DFT results

According to DFT-r2SCAN, monoclinic Sc<sub>2</sub>Al<sub>3</sub>B<sub>3</sub>N<sub>8</sub> (Pm) (at 8 GPa) has a hole effective mass (harmonic mean over directions) of 1.327 m₀.

According to r2SCAN+rVV10, monoclinic YLuSi<sub>2</sub>O<sub>7</sub> (C2/m) ((100)-plane biaxial strain: -1.5%) has a hole effective mass (harmonic mean over directions) of 2.870 m₀.

At the DFT-r2SCAN level, orthorhombic Ba<sub>3</sub>Ti<sub>2</sub>ZrO<sub>9</sub> (barium titanium zirconium oxide) (Cmmm) ((001)-plane biaxial strain: -1.6%) (remark: doubtful) shows a hole effective mass (harmonic mean over directions) of 1.295 m₀.

At the DFT-PBEsol level, tetragonal Cs<sub>2</sub>SnPbI<sub>6</sub> (cesium tin lead iodide) (P4/m) shows a hole effective mass (harmonic mean over directions) of 0.115 m₀.

At the DFT-r2SCAN level, rhombohedral YIn<sub>2</sub>AlO<sub>6</sub> (yttrium indium aluminum oxide) (R3) (remark: doubtful) shows a hole effective mass (harmonic mean over directions) of 3.597 m₀.

At the DFT-PBEsol level, tetragonal Rb<sub>2</sub>SnPbI<sub>6</sub> (rubidium tin lead iodide) (P4/mmm) shows a hole effective mass (harmonic mean over directions) of 0.058 m₀.

According to DFT-PBEsol, tetragonal NaLaAsI (P4/mmm) (remark: doubtful: the gap is so narrow that the bands may be inverted) has a hole effective mass (harmonic mean over directions) of 0.168 m₀.

At the PBE+D3 level, defect chalcopyrite CdGa<sub>2</sub>Se<sub>4</sub> (under biaxial strain of +1.5% in the (110) plane, other dimensions fixed) shows a hole effective mass (harmonic mean over directions) of 0.347 m₀.

At the r2SCAN+rVV10 level, trigonal In<sub>3</sub>GaSe<sub>3</sub>S (P3m1) shows a hole effective mass (harmonic mean over directions) of 0.263 m₀, a Voigt–Reuss–Hill shear modulus of 16.48 GPa, a VRH Young's modulus of 41.62 GPa, an elastic stiffness c11 of 79.26 GPa and an elastic stiffness c12 of 26.13 GPa.

At the optB88-vdW level, monoclinic Ga<sub>2</sub>GeSiO<sub>7</sub> (Cm) (remark: doubtful) shows a hole effective mass (harmonic mean over directions) of 2.151 m₀.

According to DFT-PBE, trigonal Ga<sub>6</sub>PAs<sub>5</sub> (P3m1) has a hole effective mass (harmonic mean over directions) of 0.072 m₀.

According to DFT-PBEsol, monoclinic Sc<sub>4</sub>In<sub>3</sub>GaN<sub>8</sub> (scandium indium gallium nitride) (Pm) has a hole effective mass (harmonic mean over directions) of 0.521 m₀.